Formula & Symmetry & System & Functional & Result \\
\hline
Lu2AlNbO7 & Cm, #8 & -0.8% biaxial strain in the (001) plane & vdW-DF-cx & strain energy per atom 1.178 meV/atom; mean biaxial stress (tension positive) -1.638 GPa \\
ScTi2As & Cmcm, #63 & - & MACE-MPA-0 (machine-learned potential) & K0 115 GPa \\
AlB2N2Sb & Imm2 & on the lattice of AlB2N2As & r2SCAN & density of states N(E) averaged over approximately EF ± 0.2 eV 0.159 states/eV per atom \\
Tl2VSCl5 & I4mm, #107 & - & PET-MAD-S 1.6 (machine-learned potential) & atomic volume 25 Å^3/atom \\